DFT results

With r²SCAN, we obtain for InGa4P3As2 in R3m (at 1.5 GPa) a lowest zone-center optical phonon frequency (negative if imaginary) of 44.45 cm⁻¹.
Calculations on CaPb2SnTe4 in P2/m (+2.4% uniaxial strain along [001], other dimensions held) with PET-OMat-S (machine-learned potential) (remark: without LO-TO splitting) yield a highest phonon wavenumber at q = 0 (without LO–TO splitting) of 153 cm⁻¹.
With LDA, we obtain for WNi2Al in P4/mmm a density of states N(E) averaged over approximately EF ± 0.2 eV of 0.851 states/eV per atom and a ⟨vF⟩ of 3.693 10⁵ m/s.
With HSE06, we obtain for Ga4AlN4As in I-4m2 (at 10 GPa) a density of states N(E) averaged over approximately EF ± 0.2 eV of 0.045 states/eV per atom.
With LC-ωPBE+SOC, we obtain for Mg2Zn5STe6 in #160 a theoretical bandgap of 5.75 eV.
Calculations on CoNi3 in #139 with LDA yield a theoretical bandgap of 0.00 eV.
With HSE06+D3(BJ), we obtain for HfTiTe6 in #6 a cell volume per atom of 25.8 Å3/atom.
Calculations on MgZn2In2O6 in #160 (ε_biax = -2% in the (11-20) plane) with HSE06 yield a theoretical min. direct gap of 2.728 eV.
Calculations on CaTlSbBr2Cl4 in C2 (+1.5% uniaxial strain along [001]) with r²SCAN yield a longest Sb bond length in the first coordination shell of 2.823 angstrom and a ⟨ε⊥⟩ of -0.368 %.
With PET-MAD-S 1.6 (machine-learned potential), we obtain for CaScP in #129 a G_Hill of 47.50 GPa, an E_VRH of 115.4 GPa, a second-order elastic constant C11 of 115.5 GPa, a second-order elastic constant C12 of 51.20 GPa, a second-order elastic constant C13 of 35.91 GPa and a second-order elastic constant C33 of 130.1 GPa.
Calculations on Ga2Al4PNAs4 in Cm with r²SCAN yield a lowest zone-center optical phonon frequency (negative if imaginary) of 83.23 cm⁻¹.
Calculations on YIn4P5 in #119 with optB86b-vdW yield a harmonic mean of the directional hole effective masses of 0.368 m0.